OH-terminated α-cristobalite SiO2(101) bearing 4.9 single Si–OH groups per square nanometer, C atom (in C9H22N3, which has no bond to the surface; bonded to 3 N) of reacted N,N'-diisopropyl-N'',N''-dimethylguanidine (turned into C9H22N3 (with H from the slab, with no bond to the surface)), surface coverage 0.61 nm⁻² | r²SCAN ΔSCF on r²SCAN+rVV10 geometries (remark: not checked against measurements; other products may be lower) | core-level C 1s binding-energy shift (relative to C bonded to 3 N in gaseous Hguan): 1.86 eV | initial-state part of the C 1s shift (relative to C bonded to 3 N in gaseous Hguan): 2.47 eV | final-state (screening) part of the C 1s shift (relative to C bonded to 3 N in gaseous Hguan): -0.61 eV
O vacancy in low-density a-InGaZnO4 (density 5.53 g/cm³), 168-atom model no. 2 | r²SCAN + transition-state theory (remark: a learned potential made the glass; not checked against measurements) | Arrhenius activation energy of the defect diffusivity (q = +2, 100–400 °C): 1.76 eV | log10 of the diffusion prefactor in cm²/s (charge +2, 100 to 400 °C): -2.7